Computed values

Crystal	Space group	Case	Method	Result
Ta3B2	P4/mbm	-	PBE	shear elastic modulus 186 GPa; Young's modulus 452 GPa
scheelite strontium tungsten oxide	-	-	G0W0 from r2SCAN	computed difference between the direct and fundamental G0W0 band gaps without excitonic effects 0.00 eV
Ba5AuSb3	P63/mcm	-	r²SCAN	density 5.83 g cm⁻³; ΔE vs. competing phases -17 meV per atom; cohesive energy (E_coh) 3.60 eV per atom
niobium boride (NbB₃)	P6₃/mmc	-	r²SCAN	magnetization M 0.0 μB/atom
CuAlP₂Se₆	P1	-	r2SCAN+rVV10	magnetization M 0.0 μB/atom
sodium cobalt phosphide (NaCoP)	P4/nmm	-	r²SCAN	formation energy per atom -0.5 eV per atom
gadolinium indium chloride (GdInCl₆)	R3̄	-	r²SCAN	bulk modulus K 23 GPa
neodymium vanadium germanide (NdVGe₃)	P6₃/mmc	-	r²SCAN	formation energy per atom -0.6 eV per atom
V₄C₂N	C2	compare: mixture	LDA against the same mixture	formation energy with respect to competing phases (LDA) 30 meV per atom
thallium manganese iron selenide (TlMn₂FeSe₄)	P2	-	r²SCAN	density 4.90 g cm⁻³; cohesive energy (E_coh) 3.62 eV per atom
Yb₄As₂O	I4/mmm	-	r²SCAN	atomic volume 22 Å³/atom
lithium magnesium borate	C2/c	-	PBE0	computed band gap 7.5 eV
copper rhodium sulfide (CuRhS₂)	P3m1	-	r²SCAN	magnetization M 0.0 μB/atom
magnesium cobalt phosphide (MgCo₂P₂)	I4/mmm	-	r²SCAN	maximum magnetic moment on an individual atom 0.58 Bohr magnetons; μ_0M_s 0.19 T; magnitude of the spin polarization at the Fermi level 29 %; energy change from FM to the most stable non-FM ordering 0.8 meV per magnetic atom
ScTi3Mn2Fe6	P3m1	-	r²SCAN	atomic volume 14 Å³/atom
BaSrCeFeO₆	I4̄m2	-	r²SCAN	formation energy per atom -2.8 eV per atom